First-principles data

2H-Ge(11-20) surface, 4.1 Å film, hydrogen-capped | RPBE | E_vac − E_VBM 5.23 eV
Sc3C2F [P-3m1], (11-20) surface, 9.9 Å film | DFT-PBEsol | surface formation energy 2.14 J/m²